Simulation summary

## CoNiGeSi (100) surface (#4), 9.2 Å thick film
GGA-PBE results
mean NN distance: 2.303 angstrom
vertical distance between the film's topmost and bottommost nuclei: 8.510 angstrom
minimum nearest-neighbour distance: 2.219 angstrom

## tantalum digermanide (TaGe$_{2}$), (0001)-cut slab, approx. thickness 9 Å, V instead of the outermost Ta
GGA-PBEsol results
mean NN distance: 2.572 angstrom
vertical height h between the lowest and highest atoms: 6.950 angstrom
nearest-neighbour separation between a substitutional atom and the host film: 2.478 angstrom

## alpha-lanthanum(III) sulfide (010) surface, 6.1 Å thick film
LDA results
mean NN distance: 2.758 angstrom
vertical distance between the film's topmost and bottommost nuclei: 5.290 angstrom
minimum nearest-neighbour distance: 2.667 angstrom

## VW$_{2}$Si$_{6}$ (001) surface (#71), 19.0 Å thick film
GGA-PBEsol results
mean NN distance: 2.552 angstrom
vertical distance between the film's topmost and bottommost nuclei: 17.32 angstrom
minimum nearest-neighbour distance: 2.501 angstrom

## CaAg (001) surface (#63), 11.7 Å thick film
GGA-PBE results
mean NN distance: 3.012 angstrom
vertical distance between the film's topmost and bottommost nuclei: 9.214 angstrom
minimum nearest-neighbour distance: 2.873 angstrom

## CoPdAs (010) surface (#62), 7.4 Å thick film
GGA-PBE results
mean NN distance: 2.381 angstrom
vertical distance between the film's topmost and bottommost nuclei: 5.750 angstrom
minimum nearest-neighbour distance: 2.286 angstrom

## CoNiAl$_{2}$ (110) surface (#25), 4.3 Å thick film
GGA-PBE results
mean NN distance: 2.453 angstrom
vertical distance between the film's topmost and bottommost nuclei: 2.466 angstrom
minimum nearest-neighbour distance: 2.347 angstrom

## 4H-tin(IV) selenide, 2D sheet, 1-layer
PBE+D3(BJ) results
mean NN distance: 2.728 angstrom
vertical height h between the lowest and highest atoms: 3.202 angstrom
a-axis lattice constant: 3.826 angstrom

## indium(III) phosphide (InP), (110)-oriented surface, 14.5 Å thick film
GGA-PBEsol results
mean NN distance: 2.529 angstrom
vertical distance between the film's topmost and bottommost nuclei: 12.93 angstrom
minimum nearest-neighbour distance: 2.509 angstrom

## HfTiO4 (C2/m), (001) surface, 14.5 Å film
GGA-PBEsol results
mean NN distance: 1.931 angstrom
vertical distance between the film's topmost and bottommost nuclei: 13.04 angstrom
minimum nearest-neighbour distance: 1.803 angstrom

## h-ZrRuP (P-62m), (10-10) surface, 22.2 Å film
GGA-PBEsol results
mean NN distance: 2.514 angstrom
vertical distance between the film's topmost and bottommost nuclei: 20.95 angstrom
minimum nearest-neighbour distance: 2.413 angstrom

## PtNiSi (11$\bar{2}$0) surface (#156), 5.8 Å thick film
GGA-PBE results
mean NN distance: 2.316 angstrom
vertical distance between the film's topmost and bottommost nuclei: 3.964 angstrom
minimum nearest-neighbour distance: 2.253 angstrom

## ZnFeTe$_{2}$ (11$\bar{2}$0) surface (#164), 4.2 Å thick film
GGA-PBEsol results
remark: doubtful
mean NN distance: 2.509 angstrom
vertical distance between the film's topmost and bottommost nuclei: 2.790 angstrom
minimum nearest-neighbour distance: 2.491 angstrom

## Ag$_{2}$ClBr (11$\bar{2}$0) surface (#166), 7.9 Å thick film
GGA-PBEsol results
mean NN distance: 2.630 angstrom
vertical distance between the film's topmost and bottommost nuclei: 6.343 angstrom
minimum nearest-neighbour distance: 2.596 angstrom

## rock-salt zinc(II) oxide (110) surface (#225), 9.1 Å thick film
GGA-PBEsol results
mean NN distance: 2.046 angstrom
vertical distance between the film's topmost and bottommost nuclei: 7.451 angstrom
minimum nearest-neighbour distance: 2.021 angstrom

## HfMg (11$\bar{2}$0) surface (#187), 7.6 Å thick film
GGA-PBE results
mean NN distance: 2.950 angstrom
vertical distance between the film's topmost and bottommost nuclei: 6.234 angstrom
minimum nearest-neighbour distance: 2.834 angstrom